1. Y in place of Hf at the 180° domain wall on (100) in polar orthorhombic (Pca21) HfO2, with the tetragonal pattern kept and the polar layers in register, charge -1, defect at (0.5, 0, 0.5) of the non-polar parent's cell, one defect per 51 Å² of wall: LDA on r2SCAN+rVV10 geometries (remark: not checked against measurements; uncorrected for its images' field, which can attract the wall) abs(ΔE) between the two domains 0.002 eV
2. La in place of Hf at the 180° domain wall on (100) in polar orthorhombic (Pca21) HfO2, with the tetragonal pattern kept and the polar layers in register, charge -1, defect at (0, 0, 0) of the non-polar parent's cell, one defect per 51 Å² of wall: HSE06 on r2SCAN+rVV10 geometries (remark: not checked against measurements; uncorrected for its images' field, which can attract the wall) abs(ΔE) between the two domains 0.007 eV